Simulation summary

## 4H-Cu [P63/mmc]
r2SCAN results
remark: doubtful: it includes the strain energy of another functional's geometry
energy relative to the fcc structure: 3.63 meV/atom

## Ni3SO6 [R-3]
PBE+U results
volume: 9.6 Å³ per atom

## Mn5 Si3 [P6_3/mcm], uniaxial strain ε = +1% along [11-20]
PBEsol results
lattice constant c: 4.533 Å
density: 6.755 g/cm³
mean distance to the nearest neighbour: 2.288 Å
shortest distance from Si to its first shell of neighbours: 2.287 Å
longest distance from Si to its first shell of neighbours: 2.691 Å
mean transverse strain: -0.247 %
experiment: unstrained Mn5 Si3 (Mn5 Si3 type, P63/mcm): a = 6.91, c = 4.814 Å; unstrained Mn5 Si3 (hexagonal, P63/mcm): density = 6.02 g/cm³ (theoretical density)

## GaBP2 [P3m1]
HSEsol results
calculated band gap: 0.69 eV

## As1 Au1 Ga1 P1 [R3m]
PBE results
volume: 22.6 Å³ per atom

## Ge3 N8 Si3 [Pm], biaxial ε∥ = +2.25%, (010) plane
PBEsol results
mean in-plane stress, positive in tension: 10.14 GPa

## Ge1 O8 Si3 [P3], biaxial ε∥ = -0.5%, (0001) plane
PBE0@PBE results
calculated band gap: 7.51 eV

## Al1 Mn3 Pt4 [Im-3m]
MACE-MPA-0 (machine-learned potential) results
remark: not the ground state
formation energy: -0.55 eV per atom